Simulation summary

rhombohedral ordered GaAs₀.₈Sb₀.₂ in R3m, (101̄0) plane strained biaxially by -1% by vdW-DF-C09 -> elastic strain energy 1.795 meV per atom, average of the two in-plane principal stresses (tension taken as positive) -1.263 GPa